DFT results

When LuRbTe2 (P63/mmc, hexagonal) is calculated with r2SCAN, the elastic constant C13 is 17.68 GPa, the elastic constant C33 is 55.20 GPa, the elastic constant C44 is 19.34 GPa, the Poisson's ratio (Hill average) is 0.244, the longitudinal speed of sound in a polycrystal is 3.091 km/s and the transverse speed of sound in a polycrystal is 1.799 km/s.

When Bi2Ba5OTe (P4/mmm, tetragonal) is calculated with r2SCAN, the elastic constant C13 is 17.38 GPa, the elastic constant C33 is 58.77 GPa, the elastic constant C44 is 15.17 GPa, the Poisson's ratio (Hill average) is 0.254, the longitudinal speed of sound in a polycrystal is 3.177 km/s and the transverse speed of sound in a polycrystal is 1.825 km/s.

We ran r2SCAN on CaCoNiGe2 (I-4m2) and found that its elastic constant C13 is 67.84 GPa, its elastic constant C33 is 151.1 GPa, its elastic constant C44 is 59.81 GPa, its largest spin moment on one atom is 1.076 μB, its orbital moment of the most magnetic element is 0.047 μB and its Poisson's ratio (Hill average) is 0.252.

When Cd4SSe2Te (I-42m, tetragonal) is calculated with r2SCAN, the elastic constant C13 is 44.91 GPa, the elastic constant C33 is 61.89 GPa, the elastic constant C44 is 22.79 GPa, the Poisson's ratio (Hill average) is 0.362, the longitudinal speed of sound in a polycrystal is 3.629 km/s and the transverse speed of sound in a polycrystal is 1.687 km/s.

We ran r²SCAN+D3(BJ) on PbCa2Br6 (P-31m, trigonal) and found that its elastic constant C13 is 8.52 GPa, its elastic constant C33 is 17.98 GPa, its elastic constant C44 is 5.22 GPa and its Poisson's ratio (Hill average) is 0.281.

We ran r2SCAN on W2CrMn3 (R-3m) (remark: doubtful) and found that its elastic constant C13 is 99.91 GPa, its elastic constant C33 is 409.2 GPa, its elastic constant C44 is 122.0 GPa, its largest spin moment on one atom is 2.248 μB, its Poisson's ratio (Hill average) is 0.207 and its longitudinal speed of sound in a polycrystal is 5.439 km/s.

We ran r2SCAN on VCoTi2Si2 (R3m, rhombohedral) and found that its elastic constant C13 is 78.22 GPa, its elastic constant C33 is 245.8 GPa, its elastic constant C44 is 78.75 GPa, its largest spin moment on one atom is 1.669 μB, its Poisson's ratio (Hill average) is 0.268 and its longitudinal speed of sound in a polycrystal is 7.175 km/s.

When HfFeIr2 (P4/mmm) is calculated with HSE06 (remark: doubtful: the cell isn't fully relaxed), the elastic constant C13 is 201.7 GPa, the elastic constant C33 is 366.2 GPa, the elastic constant C44 is 28.95 GPa, the largest spin moment on one atom is 3.565 μB, the Poisson's ratio (Hill average) is 0.437 and the longitudinal speed of sound in a polycrystal is 4.002 km/s.

When Bi2ZnNi9 (P4/mmm, tetragonal) (in the Ni9ZnSb2 lattice) is calculated with PBEsol, the elastic constant C13 is 187.3 GPa, the elastic constant C33 is 285.9 GPa, the elastic constant C44 is 110.0 GPa, the largest spin moment on one atom is 0.196 μB, the Poisson's ratio (Hill average) is 0.330 and the longitudinal speed of sound in a polycrystal is 5.376 km/s.

When PdSrBr6 (R-3, rhombohedral) is calculated with LDA, the elastic constant C13 is 29.58 GPa, the elastic constant C33 is 52.31 GPa, the elastic constant C44 is 11.23 GPa, the Poisson's ratio (Hill average) is 0.386, the longitudinal speed of sound in a polycrystal is 3.191 km/s and the transverse speed of sound in a polycrystal is 1.373 km/s.

When PbNb2 (I4/mmm, tetragonal) is calculated with r2SCAN, the elastic constant C13 is 101.3 GPa, the elastic constant C33 is 238.1 GPa, the elastic constant C44 is 82.89 GPa, the Poisson's ratio (Hill average) is 0.281, the longitudinal speed of sound in a polycrystal is 4.785 km/s and the transverse speed of sound in a polycrystal is 2.640 km/s.

When HgCd3Se4 (R3m, rhombohedral) is calculated with r2SCAN, the elastic constant C13 is 36.43 GPa, the elastic constant C33 is 80.10 GPa, the elastic constant C44 is 12.81 GPa, the Poisson's ratio (Hill average) is 0.368, the longitudinal speed of sound in a polycrystal is 3.409 km/s and the transverse speed of sound in a polycrystal is 1.558 km/s.

We ran PBEsol on Sr2ZnH6 (P-3m1) and found that its elastic constant C13 is 24.03 GPa, its elastic constant C33 is 99.20 GPa, its elastic constant C44 is 40.36 GPa, its Poisson's ratio (Hill average) is 0.192, its longitudinal speed of sound in a polycrystal is 5.143 km/s and its transverse speed of sound in a polycrystal is 3.177 km/s.

We ran LDA on MgGe2 (R-3m, rhombohedral) and found that its elastic constant C13 is 37.40 GPa, its elastic constant C33 is 88.67 GPa, its elastic constant C44 is 22.81 GPa, its Poisson's ratio (Hill average) is 0.288, its longitudinal speed of sound in a polycrystal is 4.506 km/s and its transverse speed of sound in a polycrystal is 2.460 km/s.

When ZnFeNb2 (P4/mmm, tetragonal) is calculated with PBEsol, the elastic constant C13 is 149.0 GPa, the elastic constant C33 is 240.3 GPa, the elastic constant C44 is 98.66 GPa, the Poisson's ratio (Hill average) is 0.334, the longitudinal speed of sound in a polycrystal is 5.649 km/s and the transverse speed of sound in a polycrystal is 2.823 km/s.

When AuPt4CrP (P4/mmm, tetragonal) (in the CrPt4CoP lattice) is calculated with PBEsol, the elastic constant C13 is 259.6 GPa, the elastic constant C33 is 459.8 GPa, the elastic constant C44 is 81.09 GPa, the largest spin moment on one atom is 3.213 μB, the Poisson's ratio (Hill average) is 0.377 and the longitudinal speed of sound in a polycrystal is 4.971 km/s.

When Sn3HfSSe7 (P3m1, trigonal) is calculated with rVV10, the elastic constant C13 is 16.64 GPa, the elastic constant C33 is 34.92 GPa, the elastic constant C44 is 8.89 GPa and the Poisson's ratio (Hill average) is 0.274.

When SrLi2Se2 (P-3m1, trigonal) is calculated with PBEsol, the elastic constant C13 is 23.74 GPa, the elastic constant C33 is 77.40 GPa, the elastic constant C44 is 29.80 GPa, the Poisson's ratio (Hill average) is 0.219, the longitudinal speed of sound in a polycrystal is 4.455 km/s and the transverse speed of sound in a polycrystal is 2.672 km/s.

When Fe5CrSi2 (I4/mmm, tetragonal) (in the CrFe5Al2 lattice) is calculated with PBEsol (remark: doubtful), the elastic constant C13 is 173.2 GPa, the elastic constant C33 is 274.8 GPa, the elastic constant C44 is 151.4 GPa, the largest spin moment on one atom is 2.600 μB, the Poisson's ratio (Hill average) is 0.284 and the longitudinal speed of sound in a polycrystal is 6.692 km/s.

When Zr2BiAs (R-3m) is calculated with PBEsol, the elastic constant C13 is 84.68 GPa, the elastic constant C33 is 155.3 GPa, the elastic constant C44 is 81.80 GPa, the Poisson's ratio (Hill average) is 0.285, the longitudinal speed of sound in a polycrystal is 4.504 km/s and the transverse speed of sound in a polycrystal is 2.469 km/s.

When bismuth antimonate (I41/amd, tetragonal) is calculated with PBEsol, the elastic constant C13 is 87.40 GPa, the elastic constant C33 is 245.6 GPa, the elastic constant C44 is 35.12 GPa, the Poisson's ratio (Hill average) is 0.365, the longitudinal speed of sound in a polycrystal is 4.837 km/s and the transverse speed of sound in a polycrystal is 2.232 km/s.

Experimentally, S (amorphous, glassy) has a Poisson's ratio of 0.379 (273 K). We ran rVV10 on sulfur (I4/mmm, tetragonal) and found that its elastic constant C13 is 5.41 GPa, its elastic constant C33 is 44.67 GPa, its elastic constant C44 is 6.66 GPa and its Poisson's ratio (Hill average) is 0.313.

We ran r2SCAN on InAl5As3P3 (P3m1) and found that its elastic constant C13 is 40.24 GPa, its elastic constant C33 is 160.6 GPa, its elastic constant C44 is 38.60 GPa, its Poisson's ratio (Hill average) is 0.263, its Vickers hardness (empirical estimate) is 6.733 GPa and its longitudinal speed of sound in a polycrystal is 6.303 km/s.

When PAt3 (R-3, rhombohedral) is calculated with vdW-DF2 (remark: doubtful: it relaxed to a cell whose proportions differ from the given one's by over 8%), the elastic constant C13 is 4.07 GPa, the elastic constant C33 is 10.35 GPa, the elastic constant C44 is 3.07 GPa and the Poisson's ratio (Hill average) is 0.284.

When InNaAsH (P63mc, hexagonal) is calculated with r2SCAN, the elastic constant C13 is 16.86 GPa, the elastic constant C33 is 30.84 GPa, the elastic constant C44 is 18.08 GPa, the Poisson's ratio (Hill average) is 0.228, the longitudinal speed of sound in a polycrystal is 3.756 km/s and the transverse speed of sound in a polycrystal is 2.231 km/s.

We ran r2SCAN on Al2MnB2 (P4/mbm, tetragonal) and found that its elastic constant C13 is 87.02 GPa, its elastic constant C33 is 262.0 GPa, its elastic constant C44 is 67.32 GPa, its largest spin moment on one atom is 2.217 μB, its Poisson's ratio (Hill average) is 0.279 and its longitudinal speed of sound in a polycrystal is 8.234 km/s.

We ran PBEsol on Fe2ZrSb (P63/mmc, hexagonal) (remark: not the ground state) and found that its elastic constant C13 is 95.74 GPa, its elastic constant C33 is 257.6 GPa, its elastic constant C44 is 66.75 GPa, its largest spin moment on one atom is 1.259 μB, its Poisson's ratio (Hill average) is 0.292 and its longitudinal speed of sound in a polycrystal is 5.433 km/s.

When Ga2AgLiSe4 (I-4, tetragonal) is calculated with r2SCAN, the elastic constant C13 is 40.61 GPa, the elastic constant C33 is 60.34 GPa, the elastic constant C44 is 26.84 GPa, the Poisson's ratio (Hill average) is 0.322, the longitudinal speed of sound in a polycrystal is 3.848 km/s and the transverse speed of sound in a polycrystal is 1.970 km/s.

We ran r²SCAN+D3(BJ) on La2CCl2 (P-3m1, trigonal) and found that its elastic constant C13 is 15.40 GPa, its elastic constant C33 is 33.78 GPa, its elastic constant C44 is 10.22 GPa and its Poisson's ratio (Hill average) is 0.281.

We ran PBEsol on Sc2O (P-3m1, trigonal) and found that its elastic constant C13 is 62.32 GPa, its elastic constant C33 is 209.4 GPa, its elastic constant C44 is 22.47 GPa, its Poisson's ratio (Hill average) is 0.318, its longitudinal speed of sound in a polycrystal is 6.662 km/s and its transverse speed of sound in a polycrystal is 3.445 km/s.

When Pd2CuIn (P4/mmm) is calculated with r2SCAN, the elastic constant C13 is 132.0 GPa, the elastic constant C33 is 197.3 GPa, the elastic constant C44 is 78.35 GPa, the Poisson's ratio (Hill average) is 0.334, the longitudinal speed of sound in a polycrystal is 4.634 km/s and the transverse speed of sound in a polycrystal is 2.314 km/s.

We ran PBEsol on Sn3Ir4FeLa2 (P-4m2, tetragonal) (in the La2FeIr4Ge3 lattice) and found that its elastic constant C13 is 240.4 GPa, its elastic constant C33 is 343.5 GPa, its elastic constant C44 is 44.82 GPa, its largest spin moment on one atom is 2.414 μB, its Poisson's ratio (Hill average) is 0.415 and its longitudinal speed of sound in a polycrystal is 4.815 km/s.